- HfTaTi2Se8 (C2/m), sheet, 2 layers: r²SCAN+D3(BJ) density of states within about 0.2 eV of the Fermi level 0.383 states/eV per atom
- (010) Nb3Pd surface (Cmmm), 4.4 Å thick: r2SCAN density of states within about 0.2 eV of the Fermi level 0.863 states/eV per atom
- (110) Heusler MgPd2Sb surface, 6.8 Å thick: HSE03+SOC density of states within about 0.2 eV of the Fermi level 0.481 states/eV per atom
- (001) CaRhSn2 surface (Cmcm), 7.5 Å thick: LDA (remark: doubtful) density of states within about 0.2 eV of the Fermi level 0.544 states/eV per atom
- (001) VMo2 surface (C2/m), 17.4 Å thick: HSE06 density of states within about 0.2 eV of the Fermi level 0.507 states/eV per atom
- Ba6IrO2 (C2/m), (010) surface, 4.4 Å film: r2SCAN density of states within about 0.2 eV of the Fermi level 0.693 states/eV per atom
- Ir (P63/mmc): r2SCAN density of states within about 0.2 eV of the Fermi level 0.968 states/eV per atom, mean Fermi velocity 5.908 10⁵ m/s
- (110) NbW2Mo8 surface (C2/m), 8.3 Å thick: r²SCAN+SOC density of states within about 0.2 eV of the Fermi level 0.837 states/eV per atom
- Hf4Ru5Sn (P4/mmm): PBEsol density of states within about 0.2 eV of the Fermi level 0.227 states/eV per atom, shear modulus (Hill average) 105.0 GPa, Young's modulus (Hill average) 270.6 GPa, elastic constant C11 383.2 GPa, elastic constant C12 130.0 GPa, elastic constant C13 123.7 GPa
- (100) Sc2HfGe2 surface (P4/mbm), 7.1 Å thick: HSEsol density of states within about 0.2 eV of the Fermi level 0.908 states/eV per atom
- FePd2Cu (I4/mmm): PBEsol density of states within about 0.2 eV of the Fermi level 0.467 states/eV per atom, mean Fermi velocity 4.716 10⁵ m/s, spin polarisation near the Fermi level -44.81 %, shear modulus (Hill average) 75.35 GPa, Young's modulus (Hill average) 199.8 GPa, elastic constant C11 260.3 GPa
- Ti5Cr (Cmmm), (100) surface, 8.9 Å film: SG4 density of states within about 0.2 eV of the Fermi level 1.458 states/eV per atom